DFT results

formula; system; functional; remark; result
hydroxyl-covered monoclinic HfO2(001) with a bridging OH density of 7.6 × 10¹⁴ cm⁻²; "Hf atom (in C6H17HfN2O; bonded to 2 N and O, and to 3 O of the surface) of the adsorbed product of the step O-Hf(NEtMe)3* + H2O → O-Hf(NEtMe)2(OH)* + HNEtMe (earlier: Hf(NEtMe)4 binds at O-H and loses NEtMe as HNEtMe), 0.95 nm⁻² coverage"; HSE06 ΔSCF on r2SCAN+rVV10 geometries; "its lab check passed, but had no case like this; the product may have lower forms; less sure for a transition metal in a compound"; Hf 4f7/2 chemical shift referenced to the substrate's own Hf 4f7/2 line -0.56 eV
amorphous SiO2 with 4.1 OH per nm²; "Hf atom (in ClHf; bonded to Cl, and to 3 O of the surface) of the adsorbed product of the step O-H* + (O)2HfCl2* → (O)3HfCl* + HCl (earlier: HfCl4 binds at O-H and loses Cl as HCl, then the grafted group loses Cl as HCl to another O-H), coverage 0.69 per nm²"; PBEsol ΔSCF on r2SCAN+rVV10 geometries; "not checked against measurements; one small patch, and a learned potential made the glass; the surface is metastable, as it has a lower form; the product may have lower forms; less sure for a transition metal in a compound"; shift in Hf 4f7/2 core ionisation energy relative to hafnium attached to 4 Cl in HfCl4 gas -1.03 eV